compound  symmetry  method  result
ErAl  Pbcm  DFT-r2SCAN  unscreened Drude plasma energy 2.41 eV; smallest principal Drude plasma energy ħω_p 1.76 eV; energy of the lowest plasmon mode 14.19 eV; localised surface plasmon Q factor (−ε_1/ε_2) for 633 nm light 0.19; solar absorptance of an opaque sample 41 %; T_vis of a 10 nm film 25 %
ScNiZn4  C2/m  DFT-r2SCAN  unscreened Drude plasma energy 4.69 eV; smallest principal Drude plasma energy ħω_p 3.91 eV; energy of the lowest plasmon mode 13.19 eV; localised surface plasmon Q factor (−ε_1/ε_2) for 633 nm light 0.43; solar absorptance of an opaque sample 33 %; T_vis of a 10 nm film 25 %
SrAg2ZnAl  Imm2  DFT-r2SCAN  unscreened Drude plasma energy 5.70 eV; smallest principal Drude plasma energy ħω_p 4.56 eV; energy of the lowest plasmon mode 9.65 eV; localised surface plasmon Q factor (−ε_1/ε_2) for 633 nm light 1.0; solar absorptance of an opaque sample 27 %; T_vis of a 10 nm film 31 %
Nd2Zn6Ge3  P-62m  DFT-r2SCAN  unscreened Drude plasma energy 1.86 eV; smallest principal Drude plasma energy ħω_p 1.69 eV; energy of the lowest plasmon mode 14.35 eV; solar absorptance of an opaque sample 43 %; T_vis of a 10 nm film 10 %; spectral extent of optical hyperbolicity 0.00 eV
Zr8C3ON4  R-3m  DFT-r2SCAN  unscreened Drude plasma energy 5.32 eV; smallest principal Drude plasma energy ħω_p 5.06 eV; energy of the lowest plasmon mode 2.58 eV; photon-energy span of the clear window above the plasmon 0.00 eV; localised surface plasmon Q factor (−ε_1/ε_2) for 633 nm light 1.7; solar absorptance of an opaque sample 33 %
CaNiAg  Imma  DFT-r2SCAN  unscreened Drude plasma energy 3.81 eV; smallest principal Drude plasma energy ħω_p 3.75 eV; energy of the lowest plasmon mode 9.41 eV; localised surface plasmon Q factor (−ε_1/ε_2) for 633 nm light 0.22; solar absorptance of an opaque sample 36 %; T_vis of a 10 nm film 26 %
Sr2AuSi  Amm2  DFT-r2SCAN  unscreened Drude plasma energy 2.82 eV; smallest principal Drude plasma energy ħω_p 1.73 eV; energy of the lowest plasmon mode 10.71 eV; solar absorptance of an opaque sample 56 %; T_vis of a 10 nm film 40 %; spectral extent of optical hyperbolicity 0.00 eV
Ti2Au3Zn3  R3m  DFT-r2SCAN  unscreened Drude plasma energy 3.37 eV; smallest principal Drude plasma energy ħω_p 3.14 eV; energy of the lowest plasmon mode 12.77 eV; solar absorptance of an opaque sample 47 %; T_vis of a 10 nm film 36 %; spectral extent of optical hyperbolicity 0.00 eV
CaZn2Si2  P4/nmm  DFT-r2SCAN  unscreened Drude plasma energy 4.90 eV; smallest principal Drude plasma energy ħω_p 1.87 eV; energy of the lowest plasmon mode 14.39 eV; solar absorptance of an opaque sample 46 %; T_vis of a 10 nm film 20 %; spectral extent of optical hyperbolicity 0.38 eV
TbIrSi  Pnma  DFT-r2SCAN  unscreened Drude plasma energy 2.78 eV; smallest principal Drude plasma energy ħω_p 2.39 eV; energy of the lowest plasmon mode 17.63 eV; solar absorptance of an opaque sample 53 %; T_vis of a 10 nm film 32 %; spectral extent of optical hyperbolicity 0.00 eV
Y2CuAu3Al4  P-4m2  DFT-r2SCAN  unscreened Drude plasma energy 5.40 eV; smallest principal Drude plasma energy ħω_p 4.50 eV; energy of the lowest plasmon mode 13.81 eV; localised surface plasmon Q factor (−ε_1/ε_2) for 633 nm light 0.76; solar absorptance of an opaque sample 37 %; T_vis of a 10 nm film 42 %
Ba2CaBiO6  Fm-3m  DFT-r2SCAN  unscreened Drude plasma energy 1.50 eV; energy of the lowest plasmon mode 1.11 eV; photon-energy span of the clear window above the plasmon 2.85 eV; solar absorptance of an opaque sample 83 %; T_vis of a 10 nm film 98 %; absorptive part ε_2 of the interband dielectric function averaged from 800 to 2500 nm 1.2
Mg2Ni2Al  Immm  DFT-r2SCAN  unscreened Drude plasma energy 5.96 eV; smallest principal Drude plasma energy ħω_p 4.57 eV; energy of the lowest plasmon mode 14.72 eV; localised surface plasmon Q factor (−ε_1/ε_2) for 633 nm light 0.30; solar absorptance of an opaque sample 36 %; T_vis of a 10 nm film 31 %
ScZr9In2  P4/mmm  DFT-r2SCAN  unscreened Drude plasma energy 2.65 eV; smallest principal Drude plasma energy ħω_p 2.29 eV; energy of the lowest plasmon mode 15.79 eV; localised surface plasmon Q factor (−ε_1/ε_2) for 633 nm light 0.28; solar absorptance of an opaque sample 37 %; T_vis of a 10 nm film 24 %
IST (In3SbTe2)  I4/mmm  r2SCAN+rVV10  unscreened Drude plasma energy 5.91 eV; smallest principal Drude plasma energy ħω_p 5.02 eV; energy of the lowest plasmon mode 13.97 eV; solar absorptance of an opaque sample 41 %; T_vis of a 10 nm film 16 %; spectral extent of optical hyperbolicity 0.00 eV
Ca2AgZn3  Fmmm  DFT-r2SCAN  unscreened Drude plasma energy 5.28 eV; smallest principal Drude plasma energy ħω_p 4.94 eV; energy of the lowest plasmon mode 10.66 eV; localised surface plasmon Q factor (−ε_1/ε_2) for 633 nm light 1.8; solar absorptance of an opaque sample 22 %; T_vis of a 10 nm film 46 %
TaCoRuGa  F-43m  DFT-r2SCAN  unscreened Drude plasma energy 2.97 eV; energy of the lowest plasmon mode 19.79 eV; solar absorptance of an opaque sample 52 %; T_vis of a 10 nm film 22 %; absorptive part ε_2 of the interband dielectric function averaged from 800 to 2500 nm 17
Li2AuTl  F-43m  DFT-r2SCAN  unscreened Drude plasma energy 7.13 eV; energy of the lowest plasmon mode 2.97 eV; photon-energy span of the clear window above the plasmon 0.00 eV; localised surface plasmon Q factor (−ε_1/ε_2) for 633 nm light 2.9; solar absorptance of an opaque sample 23 %; T_vis of a 10 nm film 57 %
Zr3ZnC  Cmcm  DFT-r2SCAN  unscreened Drude plasma energy 3.14 eV; smallest principal Drude plasma energy ħω_p 2.28 eV; energy of the lowest plasmon mode 17.06 eV; localised surface plasmon Q factor (−ε_1/ε_2) for 633 nm light 0.10; solar absorptance of an opaque sample 48 %; T_vis of a 10 nm film 37 %
Sr2NiGe  R3m  r2SCAN+rVV10  unscreened Drude plasma energy 2.94 eV; smallest principal Drude plasma energy ħω_p 1.03 eV; energy of the lowest plasmon mode 10.77 eV; localised surface plasmon Q factor (−ε_1/ε_2) for 633 nm light 0.79; solar absorptance of an opaque sample 44 %; T_vis of a 10 nm film 55 %
Mg2Pd8Sn  C2/m  DFT-r2SCAN  unscreened Drude plasma energy 4.39 eV; smallest principal Drude plasma energy ħω_p 3.64 eV; localised surface plasmon Q factor (−ε_1/ε_2) for 633 nm light 0.42; solar absorptance of an opaque sample 36 %; T_vis of a 10 nm film 27 %; spectral extent of optical hyperbolicity 0.00 eV
VNiB  Cmcm  DFT-r2SCAN  unscreened Drude plasma energy 3.48 eV; smallest principal Drude plasma energy ħω_p 2.30 eV; energy of the lowest plasmon mode 11.96 eV; solar absorptance of an opaque sample 38 %; T_vis of a 10 nm film 16 %; spectral extent of optical hyperbolicity 0.00 eV
SrAu5Ge2  Immm  DFT-r2SCAN  unscreened Drude plasma energy 4.69 eV; smallest principal Drude plasma energy ħω_p 4.52 eV; energy of the lowest plasmon mode 11.78 eV; localised surface plasmon Q factor (−ε_1/ε_2) for 633 nm light 0.16; solar absorptance of an opaque sample 40 %; T_vis of a 10 nm film 27 %
MgIr3P2  C2/m  DFT-r2SCAN  unscreened Drude plasma energy 2.93 eV; smallest principal Drude plasma energy ħω_p 1.68 eV; energy of the lowest plasmon mode 22.64 eV; solar absorptance of an opaque sample 51 %; T_vis of a 10 nm film 25 %; spectral extent of optical hyperbolicity 0.00 eV